With r2SCAN meta-GGA, we obtain for a neutral Cu vacancy (site 3 of 3) in Rh3Cu5 [R-3m] (32-atom cell, Rh-rich) a ΔE_f of 1.33 eV. With r2SCAN meta-GGA, we obtain for Co2 Mn1 Si1 [P4/mmm, #123] a unit-cell parameter a of 3.900 angstrom and a unit-cell parameter c of 2.881 angstrom.